First-principles data

compound; case; functional; adlayer formation energy per adsorbate at 7.6/nm², with gaseous CH4 and H2 as reference states [eV]; adlayer formation energy per adsorbate at 8.6/nm², with gaseous CH4 and H2 as reference states [eV]; adlayer formation energy per adsorbate at 9.7/nm², with gaseous CH4 and H2 as reference states [eV]
CHC(ads) on Ru(10-11); surface cell area 0.93 nm²; rev-vdW-DF2; 1.93; 2.28; 2.55